Computed values

When the band of the Si-Si stretch of SiH2 bonded to two Si (mixed with the motion of the slab's own bonds; Si-Si stretch of SiH2 bonded to Si; one mode per cell) at the reacting site after the step Si2H6(g) → Si2H5* + H* (at the two atoms of one dimer (bare Si and bare Si)) on clean Si0.75Ge0.25(001)-2×1 (simulation cell of 2.4 nm²) is calculated with DFT-PBEsol (remark: not checked against measurements; the product may have lower forms), the infrared intensity (per cell, field normal to the surface) is 0.1 km/mol.
When N_O in a-In2O3 (O site, first-shell In at 2.15, 2.17, 2.20 and 2.33 Å in the undefected cell) is calculated with DFT (r2SCAN) (remark: a learned potential made the glass; not checked against measurements, and a related check on crystals missed; one site in one model), the reaction energy of filling the O vacancy (negative if favourable) (from ½N2, charge 0 when empty and -1 when filled, Fermi level at the conduction band minimum) is 0.67 eV and the reaction energy of filling the O vacancy (negative if favourable) (from ½N2, charge +2 when empty and -1 when filled, Fermi level at the conduction band minimum) is 1.39 eV.
We ran r2SCAN with a full core hole on an O atom (neighbours Ga at 1.86 Å (which has 4 O), Zn at 1.99 Å (4 O), In at 2.14 Å (6 O); 2.71 Å from the defect) at an O vacancy (charge 0; the missing O was bonded to 3 In and 1 Zn; nearest metals In at 1.5 Å, In at 2.0 Å, In at 2.4 Å, Zn at 2.5 Å and Zn at 3.1 Å) in InGaZnO4 in the amorphous phase (broadening of 1 eV, energy axis shifted so the ZnO peak matches experiment) (remark: such values missed their lab check; a learned potential made the glass) and found that its onset of the O K-edge absorption (where the cross-section reaches 0.25 Mb) is 531.56 eV, its centroid of the O K-edge absorption (over 528 to 548 eV) is 538.53 eV, its peak energy of the O K-edge absorption (1st of 2 peaks) is 534.4 eV and its peak energy of the O K-edge absorption (2nd of 2 peaks) is 538.2 eV.
When the initial uptake of tricarbonyl(trimethylenemethane)ruthenium after the inhibitor acetylacetone (enol) (100 Pa; a layer with a one-molecule gap in each cell wherever it stays) on bare W(110) versus amorphous SiO2 with 4.1 OH per nm² (precursor at 10 Pa) is calculated with transition-state theory on rev-vdW-DF2//r2SCAN+rVV10 (no better than guessing on published processes) (remark: this method missed its lab check on sticking probabilities; first steps on ideal surfaces, not a film's selectivity; one patch of a glass that a learned potential made; the reference surface relaxed to a lower form; the slab has a lower form; this approach missed its lab check on selectivity; uptake on W(110) may be too high), the log10 of the uptake rate on W(110) over that on SiO2 (150 °C) is 8.7.
When one Ta atom on free-standing monolayer 1H-MoS2 with a vacancy of one Mo and all its six S neighbours (at the transition state for passing through) is calculated with r2SCAN+rVV10, the distance from the sheet's mid-plane is 0.03 Å, the Bader charge of Ta is 1.02 e, the Hirshfeld moment of Ta is 0.11 μB, the net spin moment is 1 μB, the shortest Ta-S distance is 2.29 Å and the shortest Ta-Mo distance is 2.76 Å.
We ran scalar-relativistic Hartree-Fock on a free pair of neutral magnesium and gallium atoms (spin treatment: unrestricted, state: lowest found) (remark: unlike r2SCAN's) and found that its net number of unpaired spins (0.25 Å apart) is 3, its net number of unpaired spins (0.7 Å apart) is 3 and its net number of unpaired spins (2 Å apart) is 3.
We ran hybrid DFT (HSE06) on t-Hf0.75Zr0.25O2:Sc (P42/nmc) with 6.25% Sc on the cation sublattice and 1.56% charge-compensating V_O on the O sublattice (stress-free, Hf23Zr7Sc2O63 SQS supercell, one configuration) (remark: not checked against measurements) and found that its theoretical band gap (counting any defect levels) is 5.82 eV.
We ran RPBE//rev-vdW-DF2 on Ti(N(CH3)2)2(CH3)Cl adsorbed on Al-terminated Al3Ti(110) (remark: the same calculation in rev-vdW-DF2 missed its lab check) and found that its formation energy (against Ti(s), CH4(g), NH3(g), HCl(g) and H2(g)) is 3.09 eV.
We ran scalar-relativistic MP2 on a free pair of neutral silicon and technetium atoms (lowest-energy state found, with respect to the isolated atoms) (remark: not checked against measurements) and found that its interaction energy (1.1 Å apart) is 62.15 eV, its interaction energy (1.2 Å apart) is 38.11 eV, its interaction energy (1.3 Å apart) is 22.79 eV, its interaction energy (1.4 Å apart) is 13.08 eV, its interaction energy (1.5 Å apart) is 6.903 eV and its interaction energy (1.6 Å apart) is 2.693 eV.
When a Ga atom (bonded to 4 O at 1.86 to 1.88 Å) in Ga2O3 in the amorphous phase (defect-free quenched configuration #1) is calculated with r2SCAN with semicore states (remark: such values missed their lab check; a learned potential made the glass), the quadrupole coupling C_Q of ⁷¹Ga is 20.5 MHz.
When one absorbed water molecule (undissociated or split into a hydroxyl pair) in an amorphous oxide with cation ratio In:Ga:Zn = 4:2:3 (at a site beside a void where it rests at charge 0 as two hydroxyls, with O bonded to In at 2.19 Å, In at 2.19 Å, Ga at 2.29 Å, and O bonded to In at 2.13 Å, In at 2.16 Å, Fermi level at the conduction band minimum, against water vapour) is calculated with DFT (r2SCAN) (remark: a learned potential made the glass; not checked against measurements, and a related check on crystals missed; without dispersion; one site in one model), the formation energy (charge 0) is -0.86 eV.
When a Pca2_1 HfO2 (100) slab in vacuum (6 cation layers) (polar axis along c, 3 H2O adsorbed on each surface per 25 Å² cell) is calculated with HSE06 on r2SCAN+rVV10 geometries (remark: this method missed its lab check; some molecules are loosely bound and turn easily; sensitive to the arrangement of H; the k-mesh can miss a band edge), the ionisation energy (from the bulk band edge, face with the higher vacuum level) is 7.20 eV and the ionisation energy (from the bulk band edge, face with the lower vacuum level) is 7.17 eV.
When a primary Si recoil in Si3N4 (β-Si3N4 lattice, 182 atoms, T = 0 K, primary knock-on atom with 4 bonds to N, launched about 3° from directly towards one bond partner, at 3° to the vector to a bonded neighbour and 90° to c, aimed to pass 0.1 Å from the N atom 1.7 Å ahead) is calculated with r2SCAN molecular dynamics, the farthest excursion of the struck atom (after a recoil of 11.9 eV) is 0.64 Å, the farthest excursion of the struck atom (after a recoil of 14.3 eV) is 0.69 Å, the farthest excursion of the struck atom (after a recoil of 17.2 eV) is 0.75 Å, the farthest excursion of the struck atom (after a recoil of 20.6 eV) is 1.31 Å, the farthest excursion of the struck atom (after a recoil of 22.6 eV) is 1.33 Å and the farthest excursion of the struck atom (after a recoil of 24.8 eV) is 1.33 Å.
When the reaction MoCl5 → MoCl4* + Cl* at a full inhibitor layer of CF3C2H4SH (bound by CF3C2H4SH + OH* → C3H4SF3* + H2O; 2.7 per nm²) on a-Al2O3 slab with 7.2 surface OH per nm² (supercell area of 1.11 nm²) is calculated with r2SCAN+rVV10 (remark: not checked against measurements; from a constrained structure, not a true saddle; one patch of a glass that a learned potential made; the slab has a lower form), the transition-state energy (relative to the separated reactants) is -0.30 eV, the activation barrier (from the adsorbed state) is 1.55 eV and the shift of the transition-state energy by the inhibitor (inhibited less uninhibited surface, each at its best site) is 1.46 eV.
When the reaction Hf* + 4 F* + 2 HBr(g) → Hf vacancy + HfF2Br2(g) + 2 HF(g) at a top Hf atom (originally bonded to 6 F) on glassy HfOF2 (cell area 1.39 nm²) is calculated with r2SCAN+rVV10 (remark: this method missed its lab check on which materials etch; one site of one small amorphous model), the overall reaction energy per atom removed is 3.31 eV.
When a sodium interstitial in α-quartz SiO2 (P3221, trigonal) (charge 0, spin 1/2, about C1 symmetry, nucleus: Na with 6 O at 2.18 to 2.42 Å, part of the defect, 2.71 Å from the atom with the most spin) is calculated with r2SCAN on HSE06 geometries (remark: this charge is never the stable one), the quadrupole coupling eQVzz/h of ²³Na is -3.95 MHz and the net spin on the atom (in its Voronoi cell) is 0.004 electrons.